DFT results

Al2GaN3 in Cc by r2SCAN meta-GGA -> 11 component of the elastic stiffness tensor in Voigt notation 412 GPa, 12 component of the elastic stiffness tensor in Voigt notation 121 GPa, 13 component of the elastic stiffness tensor in Voigt notation 84.2 GPa, 22 component of the elastic stiffness tensor in Voigt notation 412 GPa, 23 component of the elastic stiffness tensor in Voigt notation 84.6 GPa, 33 component of the elastic stiffness tensor in Voigt notation 450 GPa
BeO4Zn3 in I-42m by r2SCAN meta-GGA -> 11 component of the elastic stiffness tensor in Voigt notation 217 GPa, 12 component of the elastic stiffness tensor in Voigt notation 143 GPa, 13 component of the elastic stiffness tensor in Voigt notation 143 GPa, 33 component of the elastic stiffness tensor in Voigt notation 206 GPa, 44 component of the elastic stiffness tensor in Voigt notation 88.6 GPa, 66 component of the elastic stiffness tensor in Voigt notation 89.6 GPa
GePSb in Pm by r2SCAN+rVV10 and r2SCAN -> 11 component of the elastic stiffness tensor in Voigt notation 78.0 GPa, 12 component of the elastic stiffness tensor in Voigt notation 12.0 GPa, 13 component of the elastic stiffness tensor in Voigt notation 14.8 GPa, 22 component of the elastic stiffness tensor in Voigt notation 120 GPa, 23 component of the elastic stiffness tensor in Voigt notation 19.9 GPa, 33 component of the elastic stiffness tensor in Voigt notation 61.2 GPa
WOBr4 in I4 by r2SCAN+rVV10 and r2SCAN -> 16 component of the elastic stiffness tensor in Voigt notation 2.0 GPa
CdMg2Te5Zn2 in I-4m2 by r2SCAN+rVV10 and r2SCAN -> 11 component of the elastic stiffness tensor in Voigt notation 71.3 GPa, 12 component of the elastic stiffness tensor in Voigt notation 22.9 GPa, 13 component of the elastic stiffness tensor in Voigt notation 37.2 GPa, 33 component of the elastic stiffness tensor in Voigt notation 60.2 GPa, 44 component of the elastic stiffness tensor in Voigt notation 22.0 GPa, 66 component of the elastic stiffness tensor in Voigt notation 10.0 GPa
Ag2SnTe4Zn in I-4 by r2SCAN+rVV10 and r2SCAN -> 11 component of the elastic stiffness tensor in Voigt notation 59.7 GPa, 12 component of the elastic stiffness tensor in Voigt notation 40.4 GPa, 13 component of the elastic stiffness tensor in Voigt notation 40.7 GPa, 33 component of the elastic stiffness tensor in Voigt notation 57.6 GPa, 44 component of the elastic stiffness tensor in Voigt notation 21.0 GPa, 66 component of the elastic stiffness tensor in Voigt notation 21.7 GPa
Ba5In4S7Te4 in Imm2 by r2SCAN+rVV10 and r2SCAN -> 11 component of the elastic stiffness tensor in Voigt notation 77.6 GPa, 12 component of the elastic stiffness tensor in Voigt notation 26.6 GPa, 13 component of the elastic stiffness tensor in Voigt notation 24.9 GPa, 22 component of the elastic stiffness tensor in Voigt notation 55.1 GPa, 23 component of the elastic stiffness tensor in Voigt notation 22.5 GPa, 33 component of the elastic stiffness tensor in Voigt notation 55.2 GPa
AgAlP2S6 in Fdd2 by r2SCAN meta-GGA -> 44 component of the elastic stiffness tensor in Voigt notation 21.7 GPa, 55 component of the elastic stiffness tensor in Voigt notation 7.9 GPa, 66 component of the elastic stiffness tensor in Voigt notation 20.1 GPa
FeO6TaTi in P42nm by r2SCAN+U and HSE06 -> 11 component of the elastic stiffness tensor in Voigt notation 289 GPa, 12 component of the elastic stiffness tensor in Voigt notation 194 GPa, 13 component of the elastic stiffness tensor in Voigt notation 161 GPa, 33 component of the elastic stiffness tensor in Voigt notation 467 GPa, 44 component of the elastic stiffness tensor in Voigt notation 113 GPa, 66 component of the elastic stiffness tensor in Voigt notation 213 GPa
YP3O9 in Cc by r2SCAN meta-GGA -> 46 component of the elastic stiffness tensor in Voigt notation 9.7 GPa
CoF6MnNi in P42nm by r2SCAN+U and HSE06 -> 11 component of the elastic stiffness tensor in Voigt notation 127 GPa, 12 component of the elastic stiffness tensor in Voigt notation 106 GPa, 13 component of the elastic stiffness tensor in Voigt notation 89.3 GPa, 33 component of the elastic stiffness tensor in Voigt notation 194 GPa, 44 component of the elastic stiffness tensor in Voigt notation 35.5 GPa, 66 component of the elastic stiffness tensor in Voigt notation 88.3 GPa
CaHfS6Sc2 in R3 by r2SCAN meta-GGA -> 11 component of the elastic stiffness tensor in Voigt notation 124 GPa, 12 component of the elastic stiffness tensor in Voigt notation 64.1 GPa, 13 component of the elastic stiffness tensor in Voigt notation 55.2 GPa, 33 component of the elastic stiffness tensor in Voigt notation 119 GPa, 44 component of the elastic stiffness tensor in Voigt notation 38.7 GPa, 14 component of the elastic stiffness tensor in Voigt notation -3.6 GPa
AsPSr2Zn in Cmc21 by r2SCAN+rVV10 and r2SCAN -> 11 component of the elastic stiffness tensor in Voigt notation 114 GPa, 12 component of the elastic stiffness tensor in Voigt notation 38.3 GPa, 13 component of the elastic stiffness tensor in Voigt notation 29.7 GPa, 22 component of the elastic stiffness tensor in Voigt notation 55.0 GPa, 23 component of the elastic stiffness tensor in Voigt notation 40.8 GPa, 33 component of the elastic stiffness tensor in Voigt notation 63.3 GPa
CuO12V5 in C2 by PBEsol+U -> 44 component of the elastic stiffness tensor in Voigt notation 24.2 GPa, 55 component of the elastic stiffness tensor in Voigt notation 29.8 GPa, 66 component of the elastic stiffness tensor in Voigt notation 40.4 GPa, 15 component of the elastic stiffness tensor in Voigt notation -3.7 GPa, 25 component of the elastic stiffness tensor in Voigt notation -4.8 GPa, 35 component of the elastic stiffness tensor in Voigt notation -3.2 GPa
O11Sr4V4 in Pm by r2SCAN+U and HSE06 -> 46 component of the elastic stiffness tensor in Voigt notation 20.8 GPa
BaSi6N8 in Imm2 by r2SCAN meta-GGA -> 44 component of the elastic stiffness tensor in Voigt notation 84.0 GPa, 55 component of the elastic stiffness tensor in Voigt notation 145 GPa, 66 component of the elastic stiffness tensor in Voigt notation 97.8 GPa
scandium tellurate in P321 by r2SCAN meta-GGA -> 11 component of the elastic stiffness tensor in Voigt notation 271 GPa, 12 component of the elastic stiffness tensor in Voigt notation 115 GPa, 13 component of the elastic stiffness tensor in Voigt notation 130 GPa, 33 component of the elastic stiffness tensor in Voigt notation 225 GPa, 44 component of the elastic stiffness tensor in Voigt notation 81.5 GPa, 14 component of the elastic stiffness tensor in Voigt notation -1.5 GPa
Ba3Ga3TaSi2O14 in P321 by r2SCAN meta-GGA -> 11 component of the elastic stiffness tensor in Voigt notation 153 GPa, 12 component of the elastic stiffness tensor in Voigt notation 65.3 GPa, 13 component of the elastic stiffness tensor in Voigt notation 76.2 GPa, 33 component of the elastic stiffness tensor in Voigt notation 174 GPa, 44 component of the elastic stiffness tensor in Voigt notation 58.5 GPa, 14 component of the elastic stiffness tensor in Voigt notation -4.4 GPa
GeSr4Te5 in I4 by r2SCAN+rVV10 and r2SCAN -> 11 component of the elastic stiffness tensor in Voigt notation 83.3 GPa, 12 component of the elastic stiffness tensor in Voigt notation 18.1 GPa, 13 component of the elastic stiffness tensor in Voigt notation 9.4 GPa, 33 component of the elastic stiffness tensor in Voigt notation 84.8 GPa, 44 component of the elastic stiffness tensor in Voigt notation 12.5 GPa, 66 component of the elastic stiffness tensor in Voigt notation 25.2 GPa
Cu3VSe2S2 in Cmm2 by r2SCAN meta-GGA -> 44 component of the elastic stiffness tensor in Voigt notation 20.7 GPa, 55 component of the elastic stiffness tensor in Voigt notation 20.4 GPa, 66 component of the elastic stiffness tensor in Voigt notation 34.6 GPa
S3Se3Zr2 in Pm by r2SCAN+rVV10 and r2SCAN -> 44 component of the elastic stiffness tensor in Voigt notation 17.0 GPa, 55 component of the elastic stiffness tensor in Voigt notation 7.1 GPa, 66 component of the elastic stiffness tensor in Voigt notation 30.8 GPa, 15 component of the elastic stiffness tensor in Voigt notation 0.3 GPa, 25 component of the elastic stiffness tensor in Voigt notation 1.3 GPa, 35 component of the elastic stiffness tensor in Voigt notation 2.7 GPa
B2BaSe4 in Cc by r2SCAN+rVV10 and r2SCAN -> 11 component of the elastic stiffness tensor in Voigt notation 48.0 GPa, 12 component of the elastic stiffness tensor in Voigt notation 23.3 GPa, 13 component of the elastic stiffness tensor in Voigt notation 25.4 GPa, 22 component of the elastic stiffness tensor in Voigt notation 50.2 GPa, 23 component of the elastic stiffness tensor in Voigt notation 23.2 GPa, 33 component of the elastic stiffness tensor in Voigt notation 71.6 GPa
Cd3MgTe4 in I-42m by r2SCAN+rVV10 and r2SCAN -> 11 component of the elastic stiffness tensor in Voigt notation 52.1 GPa, 12 component of the elastic stiffness tensor in Voigt notation 36.5 GPa, 13 component of the elastic stiffness tensor in Voigt notation 36.4 GPa, 33 component of the elastic stiffness tensor in Voigt notation 52.1 GPa, 44 component of the elastic stiffness tensor in Voigt notation 19.0 GPa, 66 component of the elastic stiffness tensor in Voigt notation 19.1 GPa
Bi4FeAl7O18 in P2 by r2SCAN+U and HSE06 -> 44 component of the elastic stiffness tensor in Voigt notation 83.0 GPa, 55 component of the elastic stiffness tensor in Voigt notation 99.2 GPa, 66 component of the elastic stiffness tensor in Voigt notation 60.9 GPa, 15 component of the elastic stiffness tensor in Voigt notation 0.2 GPa, 25 component of the elastic stiffness tensor in Voigt notation 4.3 GPa, 35 component of the elastic stiffness tensor in Voigt notation -0.7 GPa